Within PBEsol, a (11$\bar{2}$0) slab of CSi$_3$ (P3m1) (slab thickness = 8.4 Å) is found to have an IP of 4.65 eV.
Within r2SCAN, a neutral Al vacancy (site 2 of 3) in InGa2Al3N6 (Cm) (36-atom cell) is found to have a theoretical largest spacing between adjacent energy levels near the Fermi level of 1.347 eV and a theoretical energy gap between occupied and unoccupied states of 0.378 eV.